Simulation summary

Q: What does HSE06 ΔSCF on r²SCAN+rVV10 geometries give for a surface As atom (bonded to H, As and 2 Ga; 0.4 Å below the surface's top heavy atom; one of 4 alike) of GaAs(100)-(2×2), ending in As dimers with one H each (remark: its lab check passed, but had no case like this)?
A: The As 3d5/2 core-level shift with respect to the substrate line is 0.80 eV.

Task: estimate the r²SCAN ΔSCF on r²SCAN+rVV10 geometries result for an As atom (bonded to 3 O) of gaseous triethoxyarsine (As(OEt)3) (in the isolated-molecule limit) (remark: its lab check passed, but lacked some of these elements).
Answer: As 3d5/2 chemical shift referenced to the arsenic atom bonded to 3 H in the free AsH3 molecule 0.56 eV, initial-state contribution to the arsenic 3d5/2 chemical shift from arsenic with 3 bonded hydrogen neighbours in AsH3 vapour 1.29 eV and As 3d5/2 BE shift due to final-state effects, referenced to As with 3 bonded H neighbors in AsH3 vapor -0.73 eV

Task: estimate the PBEsol ΔSCF on r²SCAN+rVV10 geometries result for an As atom (in AsH; bonded to H, and to 3 Mo of the surface) of reacted AsH3 (split into AsH (on Mo) and 2 × H (on Mo)) on p(2×1)-O/Mo(110) (0.5 ML, threefold hollow) (surface concentration Γ = 0.89 nm⁻²) (remark: not checked against measurements; other products may be lower).
Answer: As 3d5/2 binding energy shift relative to As bonded to 3 H in gas-phase AsH3, with the work function of the adsorbate-free surface added -3.27 eV

Task: estimate the PBEsol ΔSCF on r²SCAN+rVV10 geometries result for an As atom (bonded to 3 H, and to Ti of the surface) of intact adsorbed AsH3 on bare C54-TiSi2(001) (coverage 0.64 per nm²) (remark: not checked against measurements; the thin slab distorts; the surface is metastable, as it has a lower form; at best metastable, as a reacted form is lower).
Answer: As 3d5/2 binding energy shift relative to As bonded to 3 H in gas-phase AsH3, with the work function of the adsorbate-free surface added -2.18 eV

Q: What does RPBE ΔSCF on r²SCAN+rVV10 geometries give for an As atom (bonded to 3 Ru of the surface) of reacted AsH3 (split into As (on Ru) and 3 × H (on Ru)) on bare Ru(0001) (coverage 0.99 per nm²) (remark: not checked against measurements; other products may be lower)?
A: The As 3d5/2 binding energy shift relative to As bonded to 3 H in gas-phase AsH3, with the work function of the adsorbate-free surface added is -3.73 eV.

Q: What does RPBE ΔSCF on r²SCAN+rVV10 geometries give for an As atom (bonded to 4 W of the surface) of reacted AsH3 (split into As (on W) and 3 × H (on W)) on clean (110) surface of tungsten (surface concentration Γ = 0.88 nm⁻²) (remark: not checked against measurements; other products may be lower)?
A: The As 3d5/2 binding energy shift relative to As bonded to 3 H in gas-phase AsH3, with the work function of the adsorbate-free surface added is -3.89 eV.